Computed values

| compound | system | theory | remark | thermodynamic charge-state transition energy (+7/-1) measured from the valence band top of amorphous InGaZnO<sub>4</sub> [eV] |
|---|---|---|---|---|
| C on O's site with added H near the interface of amorphous SiO2 on amorphous InGaZnO4 (model 2) | 3.7 Å into the amorphous InGaZnO4 from interface 1 | TASK | one site in one model; the glass itself may hold the carrier; the passivant doesn't stay bonded at the defect; includes a wider rearrangement of the stack; an unsure charge correction; its depth differs with its charge; the same calculation in HSE06 missed its lab check | 1.70 |